Simulation summary

Au_ad on free-standing ML 2H-MoS2 by rev-vdW-DF2 => most stable charge with Fermi level in mid gap 0.00 e
substitutional defect (N2)_S in an unsupported 2H-WS2 monolayer by HSE06 (remark: a charge is only barely stable) => most stable charge with Fermi level in mid gap 0.00 e, highest stable charge 1 e, lowest stable charge -1 e